According to DFT (r2SCAN), Sc3Zn4Si4 (Immm) has a density of 4.715 g/cc, a mean nearest-neighbor separation of 2.531 Å, a unit cell dimension a of 3.970 Å, a cell length b of 6.550 Å, a unit-cell edge length c of 13.78 Å and an average distance from the Zn site to its 5 nearest neighbors of 2.490 Å.

According to hybrid DFT (HSE06), Ru6BSi2 (P-62m) has a lowest optical phonon frequency at Γ (imaginary shown as negative) of 98.77 cm⁻¹.

At the MACE-MPA-0 (machine-learned potential) level, the hafnium gallium carbide Hf5Ga2C3 (R-3m) shows a lowest optical phonon frequency at Γ (imaginary shown as negative) of 45.18 cm⁻¹.

According to hybrid DFT (HSE06), LiFeBr2I2 (C2) (+0.75% biaxial strain in the (001) plane) has a hole eff. mass (directional harmonic avg.) of 2.632 m_0, a largest atomic spin magnetic moment of 3.962 Bohr magnetons, a strain energy Es of 0.116 meV/atom and an average in-plane normal stress (+ tensile, − compressive) of 0.070 GPa.

At the DFT (PBEsol) level, the lanthanum tantalum niobium oxide La2TaNbO8 (C2) (+0.8% biaxial strain in the (100) plane) shows an average volume per atom of 13.7 Å^3/atom.

According to DFT (PBEsol), CrPd6Zn intermetallic (P4/mmm) (spins 120° spiral) has a mean nearest-neighbor separation of 2.695 Å.

At the hybrid DFT (HSE06) level, FeIn5 (I4/mcm) shows an average volume per atom of 24.1 Å^3/atom.

According to DFT (PBEsol), low-cristobalite aluminium orthophosphate has an energy relative to the P6422 phase of -8.12 meV/atom.

According to DFT (r2SCAN), the vanadium boride V3B4 (Immm) (+3% uniaxial strain along [001]) has an average DOS within approximately ±0.2 eV of the Fermi level of 0.397 states/eV per atom, a strain energy Es of 14.05 meV/atom and an applied uniaxial stress (σ > 0 for tension) of 17.31 GPa.

According to DFT (r2SCAN), BaLaFeRuO6 (I-4) has a magnetization M of 0.70 μ_B/atom.

At the DFT (PBEsol) level, Ba3Li3CdAu4 intermetallic (Cm) (on the lattice of Ba3Mg3CdAu4) shows a calculated E_gap of 0.00 eV.

At the DFT (PBEsol) level, Ga2CrTeO8 (Cmmm) (+2.4% biaxial strain in the (001) plane, other dimensions held) (remark: doubtful: two programs disagree under PBEsol) shows a strain energy Es of 5.434 meV/atom.

According to DFT (PBEsol), the scandium rhodium gold boride Sc2Rh4Au2B (I4/mmm) has an incompressibility of 198 GPa.

According to DFT (PBEsol), Ti4PbSn (P-6m2) has an average volume per atom of 18.1 Å^3/atom.

At the DFT-LDA level, Sc4FeCo3 intermetallic (P4/mmm) shows a spin polarisation of the electronic states near the Fermi level of -32.37 % and a largest atomic spin magnetic moment of 0.376 Bohr magnetons.

According to DFT (r2SCAN), PbBiPO6 (P312) has a hole eff. mass (directional harmonic avg.) of 0.729 m_0, an arithmetic mean of the Voigt and Reuss shear moduli of 43.33 GPa, a VRH Young's modulus of 115.3 GPa, a C11 of 235.4 GPa and a C12 of 138.7 GPa.